Simulation summary

low-density non-crystalline InGaZnO$_{4}$ (mass density 5.53 g/cm³), O atom (bonded to 1 In, 1 Ga and 1 Zn; 3.24 Å from the defect) at an O vacancy (charge +2; the missing O was bonded to 2 In and 1 Ga; nearest metals In at 2.5 Å, Ga at 3.0 Å, In at 3.0 Å, Zn at 3.1 Å and In at 3.3 Å); LAK on r2SCAN geometries (remark: such values missed their lab check; a learned potential made the glass); oxygen-17 quadrupolar coupling C_Q: 4.10 MHz